compound & functional & remark & rate per path of descending the step by a hop (25 °C) [s⁻¹] & rate per path of descending the step by a hop (100 °C) [s⁻¹] & rate per path of descending the step by a hop (250 °C) [s⁻¹] & rate per path of descending the step by a hop (400 °C) [s⁻¹] \\
\hline
a single Cu adatom at a B step (with a triangular microfacet) of Cu(111) & transition-state theory on RPBE with r2SCAN+rVV10's prefactor & the same calculation in r2SCAN+rVV10 missed its lab check on barriers & 360000 & 8.2e+06 & 2.9e+08 & 2.1e+09 \\